DFT results

Q: What does LDA give for Pb5S2SeTe2(010) [C2/m, No. 12] (8.7 Å slab) (remark: doubtful: it includes the strain energy of another functional's geometry)?
A: The surface energy γ is 0.50 J/m².

Q: What does GGA-PBEsol give for RhPt8Pd2(001) [C2/m, No. 12] (17.8 Å slab)?
A: The surface energy γ is 2.22 J/m².

Q: What does GGA-PBEsol give for the (100) surface of CsCu2Cl2I [P21/m] (21.2 Å film)?
A: The surface energy γ is 0.13 J/m².

Q: What does MACE-MPA-0 (machine-learned potential) give for the (010) surface of TiV2WN2 [Imm2] (6.3 Å film)?
A: The surface energy γ is 1.87 J/m².

Q: What does r²SCAN+D3(BJ) give for AuAg5Zn6(010) [Cmmm, No. 65] (19.7 Å slab) (remark: doubtful: it includes the strain energy of another functional's geometry)?
A: The surface energy γ is 1.36 J/m².

Q: What does MACE-MPA-0 (machine-learned potential) give for CuIn4(001) [P4/nbm, No. 125] (11.5 Å slab)?
A: The surface energy γ is 0.36 J/m².

Task: estimate the GGA-PBEsol result for the (11-20) surface of TiNbAl [P63/mmc] (9.2 Å film).
Answer: surface energy γ 2.31 J/m²

Task: estimate the HSE result for Cd4HgSe5(100) [I-4m2, No. 119] (4.3 Å slab).
Answer: surface energy γ 0.22 J/m²

Q: What does TPSS give for WGeAs(110) [C2/m, No. 12] (12.1 Å slab) (remark: doubtful: it includes the strain energy of another functional's geometry)?
A: The surface energy γ is 1.55 J/m².

Q: What does GGA-PBEsol give for Ge3Si2C(11-20) [P3m1, No. 156] (3.7 Å slab)?
A: The surface energy γ is 0.52 J/m².

Q: What does r²SCAN give for Pd2NiSn4(10-11) [R-3m, No. 166] (7.2 Å slab)?
A: The surface energy γ is 0.79 J/m².

Q: What does r²SCAN+SOC give for Ti4In(010) [Immm, No. 71] (7.8 Å slab) (remark: doubtful: it includes the strain energy of another functional's geometry)?
A: The surface energy γ is 1.91 J/m².

Task: estimate the rev-vdW-DF2 result for Ti4SnPN2(11-20) [P-6m2, No. 187] (4.7 Å slab) (remark: doubtful: it includes the strain energy of another functional's geometry).
Answer: surface energy γ 1.92 J/m²

Q: What does EAM (force field) give for Ta8Ni(110) [I4/mmm, No. 139] (6.7 Å slab)?
A: The surface energy γ is 2.05 J/m².

Task: estimate the SevenNet-0 (machine-learned potential) result for the (110) surface of Ti2Ag5 [I4/mmm] (4.1 Å film).
Answer: surface energy γ 1.09 J/m²

Task: estimate the PET-OMAD-S (machine-learned potential) result for TaNb2Mo3(010) [Amm2, No. 38] (8.0 Å slab).
Answer: surface energy γ 3.16 J/m²

Task: estimate the HSE result for ZnGaSnSb3(100) [Imm2, No. 44] (8.8 Å slab) (remark: doubtful: it includes the strain energy of another functional's geometry).
Answer: surface energy γ 0.54 J/m²

Q: What does HSE give for MoPt5(10-10) [P-62m, No. 189] (16.6 Å slab) (remark: doubtful: it includes the strain energy of another functional's geometry)?
A: The surface energy γ is 2.08 J/m².

Q: What does HSE give for Co2PtAl3(101) [P4/mmm, No. 123] (10.7 Å slab) (remark: doubtful: it includes the strain energy of another functional's geometry)?
A: The surface energy γ is 2.44 J/m².

Task: estimate the HSE result for the (001) surface of ScPdSi [Pnma] (11.2 Å film) (remark: doubtful: it includes the strain energy of another functional's geometry).
Answer: surface energy γ 1.95 J/m²

Task: estimate the r²SCAN+SOC result for the (110) surface of Zr3AlN [Cmcm] (9.6 Å film) (remark: doubtful: it includes the strain energy of another functional's geometry).
Answer: surface energy γ 2.16 J/m²

Q: What does PET-OMat-S (machine-learned potential) give for CaAuInGa(010) [Cmc21, No. 36] (15.8 Å slab)?
A: The surface energy γ is 0.57 J/m².

Task: estimate the MACE-MPA-0 (machine-learned potential) result for Nb3CN2(010) [P21, No. 4] (15.6 Å slab).
Answer: surface energy γ 2.00 J/m²

Task: estimate the r²SCAN result for the (110) surface plane of gallium orthotantalate (GaTaO4) [C2/m, No. 12] (7.2 Å slab).
Answer: surface energy γ 0.86 J/m²